Calculated properties

Within r2SCAN, a Zn atom (bonded to 5 O; 3.74 Å from the defect) at an O vacancy holding two H (charge +2; as one H on metal and a hydroxyl; the missing O was bonded to 1 In, 1 Ga and 2 Zn; nearest metals Ga at 1.9 Å, Zn at 2.0 Å, Zn at 2.2 Å, In at 3.1 Å and Ga at 3.5 Å) in amorphous oxide with a metal composition of In:Ga:Zn = 1:3:6 (remark: such values missed their lab check; a learned potential made the glass) is found to have a ⁶⁷Zn quadrupolar coupling constant C_Q of 19.0 MHz and an asymmetry ηQ of the quadrupole coupling tensor of 0.20. A Zn atom (bonded to 4 O; 2.61 Å from the defect) at interstitial H (charge +1; as a hydroxyl; nearest metals Zn at 2.4 Å, Zn at 2.6 Å, Zn at 2.6 Å, Zn at 2.6 Å and Zn at 2.7 Å) in amorphous In-Zn oxide (In:Zn = 1:2) was studied in r2SCAN (remark: such values missed their lab check; a learned potential made the glass; the structure isn't a minimum in HSE06), where its ⁶⁷Zn quadrupolar coupling constant C_Q equals 31.2 MHz and its asymmetry ηQ of the quadrupole coupling tensor equals 0.44. A Zn atom (bonded to 4 O at 1.92 to 2.05 Å) in amorphous In-Ga-Zn oxide (In:Ga:Zn = 1:1:2) (defect-free, quenched sample 1) was studied in HSE06 on r2SCAN geometries (remark: such values missed their lab check; a learned potential made the glass), where its ⁶⁷Zn quadrupolar coupling constant C_Q equals 31.7 MHz. Within LAK on r2SCAN geometries, a Zn atom (bonded to 4 O at 1.90 to 2.17 Å) in amorphous InGaZnO4 of low density (4.75 g/cm³) (defect-free, quenched sample 8) (remark: such values missed their lab check; a learned potential made the glass) is found to have a ⁶⁷Zn quadrupolar coupling constant C_Q of 34.9 MHz. A Zn atom (bonded to 5 O; 3.97 Å from the defect) at interstitial H (charge -1; as H on metal; nearest metals In at 1.7 Å, Ga at 1.9 Å, Zn at 2.9 Å, Ga at 3.0 Å and Ga at 3.2 Å) in amorphous oxide with a metal composition of In:Ga:Zn = 3:1:2 was studied in LAK on r2SCAN geometries (remark: such values missed their lab check; a learned potential made the glass; usually not the lowest form at this charge), where its ⁶⁷Zn quadrupolar coupling constant C_Q equals 13.0 MHz. A Zn atom (bonded to 4 O; 3.84 Å from the defect) (the lower in coupling of 2 such) at an O vacancy holding two H (charge +2; as one H on metal and a hydroxyl; the missing O was bonded to 4 Zn; nearest metals Zn at 2.1 Å, Zn at 2.2 Å, Zn at 2.3 Å, Zn at 2.8 Å and Zn at 3.7 Å) in amorphous gallium-zinc oxide (1:5 Ga:Zn) was studied in LAK on r2SCAN geometries (remark: such values missed their lab check; a learned potential made the glass), where its ⁶⁷Zn quadrupolar coupling constant C_Q equals -26.2 MHz. A Zn atom (bonded to 4 O at 1.87 to 2.09 Å) in amorphous oxide with a metal composition of In:Ga:Zn = 2:1:2 (non-defective cell, melt-quench realization 4) was studied in LAK on r2SCAN geometries (remark: such values missed their lab check; a learned potential made the glass), where its ⁶⁷Zn quadrupolar coupling constant C_Q equals 29.3 MHz. A Zn atom (bonded to 4 O at 1.92 to 2.46 Å) in amorphous gallium-zinc oxide (1:1 Ga:Zn) (non-defective cell, melt-quench realization 1) was studied in r2SCAN (remark: such values missed their lab check; a learned potential made the glass), where its ⁶⁷Zn quadrupolar coupling constant C_Q equals 35.8 MHz and its asymmetry ηQ of the quadrupole coupling tensor equals 0.25. A Zn atom (bonded to 5 O at 1.92 to 2.50 Å) in amorphous oxide with a metal composition of In:Ga:Zn = 2:1:3 (non-defective cell, melt-quench realization 1) was studied in HSE06 on r2SCAN geometries (remark: such values missed their lab check; a learned potential made the glass), where its ⁶⁷Zn quadrupolar coupling constant C_Q equals -22.8 MHz. Within HSE06 on r2SCAN geometries, a Zn atom (bonded to 5 O; to 4 O without the defect; 2.34 Å from the defect) at interstitial H (charge +1; as a hydroxyl; nearest metals Zn at 2.3 Å, In at 2.5 Å, Zn at 2.7 Å, Zn at 2.7 Å and Zn at 2.8 Å) in amorphous indium-zinc oxide (1:3 In:Zn) (remark: such values missed their lab check; a learned potential made the glass; includes a lasting rearrangement of the glass) is found to have a ⁶⁷Zn quadrupolar coupling constant C_Q of -12.6 MHz. Within r2SCAN with semicore states, a Zn atom (bonded to 4 O at 1.89 to 2.19 Å) in amorphous oxide with a metal composition of In:Ga:Zn = 1:1:4 (non-defective cell, melt-quench realization 3) (remark: such values missed their lab check; a learned potential made the glass; the sign means little, as η is near 1) is found to have a ⁶⁷Zn quadrupolar coupling constant C_Q of -16.5 MHz. A Zn atom (bonded to 4 O; 3.62 Å from the defect) at an O vacancy holding one H (charge -1; as H on metal; the missing O was bonded to 1 In, 1 Ga and 1 Zn; nearest metals Zn at 1.9 Å, In at 2.2 Å, Ga at 2.4 Å, Ga at 3.0 Å and Ga at 3.4 Å) in amorphous oxide with a metal composition of In:Ga:Zn = 2:1:1 was studied in HSE06 on r2SCAN geometries (remark: such values missed their lab check; a learned potential made the glass; metals trap two of the electrons, and in HSE06 such forms are almost never as stable as charge +1; includes a lasting rearrangement of the glass), where its ⁶⁷Zn quadrupolar coupling constant C_Q equals 21.3 MHz. Within HSE06 on r2SCAN geometries, a Zn atom (bonded to 4 O at 1.91 to 2.11 Å) in amorphous In-Ga-Zn oxide (In:Ga:Zn = 1:3:2) (defect-free, quenched sample 5) (remark: such values missed their lab check; a learned potential made the glass) is found to have a ⁶⁷Zn quadrupolar coupling constant C_Q of 23.9 MHz. Within LAK on r2SCAN geometries, a Zn atom (bonded to 4 O; 3.95 Å from the defect) at an O vacancy holding one H (charge +1; as H on metal; the missing O was bonded to 3 In and 1 Zn; nearest metals In at 2.0 Å, In at 2.3 Å, In at 2.5 Å, Zn at 2.6 Å and Zn at 2.6 Å) in amorphous indium-zinc oxide (1:1 In:Zn) (remark: such values missed their lab check; a learned potential made the glass) is found to have a ⁶⁷Zn quadrupolar coupling constant C_Q of 33.5 MHz. Within HSE06 on r2SCAN geometries, a Zn atom (bonded to 4 O; 2.60 Å from the defect) at an O vacancy (charge +2; the missing O was bonded to 4 Zn; nearest metals Zn at 1.9 Å, Zn at 2.3 Å, Zn at 2.3 Å, Zn at 2.6 Å and Zn at 3.1 Å) in amorphous In-Zn oxide (In:Zn = 1:5) (remark: such values missed their lab check; a learned potential made the glass) is found to have a ⁶⁷Zn quadrupolar coupling constant C_Q of -20.0 MHz. A Zn atom (bonded to 4 O; to 5 O without the defect; 1.87 Å from the defect) at an O vacancy (charge 0; the missing O was bonded to 2 In, 1 Ga and 1 Zn; nearest metals In at 1.7 Å, Zn at 1.9 Å, In at 2.5 Å, Ga at 2.6 Å and Zn at 3.5 Å) in amorphous oxide with a metal composition of In:Ga:Zn = 4:2:3 was studied in HSE06 on r2SCAN geometries (remark: such values missed their lab check; a learned potential made the glass; it may ionize in a larger cell), where its ⁶⁷Zn quadrupolar coupling constant C_Q equals -8.9 MHz. Within r2SCAN with semicore states, a Zn atom (bonded to 4 O at 1.99 to 2.04 Å) in amorphous gallium-zinc oxide (2:1 Ga:Zn) (non-defective cell, melt-quench realization 1) (remark: such values missed their lab check; a learned potential made the glass) is found to have a ⁶⁷Zn quadrupolar coupling constant C_Q of -10.4 MHz. A Zn atom (bonded to 4 O; 2.31 Å from the defect) at interstitial H (charge -1; as H on metal; nearest metals In at 1.7 Å, In at 2.2 Å, Zn at 2.3 Å, Zn at 3.4 Å and In at 3.5 Å) in amorphous oxide with a metal composition of In:Ga:Zn = 10:1:1 was studied in LAK on r2SCAN geometries (remark: such values missed their lab check; a learned potential made the glass; usually not the lowest form at this charge; includes a lasting rearrangement of the glass), where its ⁶⁷Zn quadrupolar coupling constant C_Q equals 17.6 MHz. A Zn atom (bonded to 3 O; to 4 O without the defect; 2.97 Å from the defect) at an O vacancy (charge +2; the missing O was bonded to 1 In, 1 Ga and 2 Zn; nearest metals In at 2.2 Å, Zn at 2.6 Å, Zn at 2.8 Å, Ga at 2.9 Å and Zn at 3.0 Å) in amorphous oxide with a metal composition of In:Ga:Zn = 5:1:6 was studied in HSE06 on r2SCAN geometries (remark: such values missed their lab check; a learned potential made the glass; the structure isn't a minimum in HSE06), where its ⁶⁷Zn quadrupolar coupling constant C_Q equals 56.4 MHz. A Zn atom (bonded to 4 O at 1.93 to 2.06 Å) in amorphous oxide with a metal composition of In:Ga:Zn = 5:1:3 (non-defective cell, melt-quench realization 4) was studied in LAK on r2SCAN geometries (remark: such values missed their lab check; a learned potential made the glass), where its ⁶⁷Zn quadrupolar coupling constant C_Q equals -24.1 MHz.